Computed values

Formula  Space group  Method  Result
sodium silver copper chloride (NaAg2CuCl5)  Cmc21, #36  r²SCAN+U+rVV10  V_zz at the Na nucleus 0.33 ×10²¹ V/m²; η of the EFG at Na 0.07; absolute value of eQV_zz/h at the sodium nucleus 0.824 MHz; highest zero-field quadrupole resonance frequency of the Na nuclei 0.412 MHz; V_zz at the Cu nucleus -13.3 ×10²¹ V/m²; η of the EFG at Cu 0.43
manganese fluoride (MnF4)  C2/c, #15  r²SCAN+U+rVV10  electron effective mass m* 2.30 mₑ
VMo2  C2/m  DFT (r2SCAN)  plasma energy 6.55 eV; rms electron group velocity at E_F 6.81 ×10⁵ m/s; ρ·λ 8.22 ×10⁻¹⁶ Ω m²; smallest intraband plasma frequency 6.26 eV; largest principal value of ω_p 6.74 eV; electrical resistivity times electron mean free path (ρ·λ) for transport along the best axis 7.76 ×10⁻¹⁶ Ω m²
Ru5CuGa6  Immm  DFT (r2SCAN)  DOS(E_F) 0.34 per eV per atom
La-Pd-Al compound La2PdAl7  P-4m2, #115  DFT (r2SCAN)  Im ε_inter at ħω = 3 eV 15; Im ε_inter at ħω = 5 eV 7.5
calcium iridium germanide (Ca2Ir3Ge5)  Ibam, #72  DFT (r2SCAN)  reflectance at 450 nm 41 %; reflectance at 550 nm 43 %; reflectance at 633 nm 46 %; reflectance at 650 nm 48 %
MnV(P2O7)2  P1  r²SCAN+U  V_zz at the Mn nucleus -6.28 ×10²¹ V/m²; η of the EFG at Mn 0.24; absolute value of eQV_zz/h at the manganese nucleus 50.1 MHz; highest zero-field quadrupole resonance frequency of the Mn nuclei 14.9 MHz; V_zz at the V nucleus -1.40 ×10²¹ V/m²; η of the EFG at V 0.66
BaPdPtSn2  P4/nmm  DFT (r2SCAN)  real permittivity ε′ at 633 nm -10; ε_2 at 633 nm 12
Mn(OH)Cl  Pnma, #62  r²SCAN+U+rVV10 shifted to the HSE06 gap  long-wavelength refractive index 1.77; optical permittivity ε_opt 3.14; index of refraction at 589 nm 1.80; Δn(λ → ∞) 0.020; double refraction for 589 nm light 0.024; ν_d 44
La-Mg-Ga compound LaMg2Ga6  P6/mmm, #191  DFT (r2SCAN)  real permittivity ε′ at 633 nm 3.6; ε_2 at 633 nm 28
Sr-Pt-Au compound Sr5Pt2Au  I4/mcm, #140  DFT (r2SCAN)  shortest Pt–Pt distance 2.81 Å; minimum Sr–Pt interatomic distance 3.14 Å; minimum Sr–Au interatomic distance 3.47 Å
EuBi3O4Cl4  Pmm2  r²SCAN+rVV10  mean atoms-in-molecules (AIM) charge on Eu 2.07 e; mean atoms-in-molecules (AIM) charge on Bi 1.94 e; mean atoms-in-molecules (AIM) charge on O -1.25 e; mean atoms-in-molecules (AIM) charge on Cl -0.72 e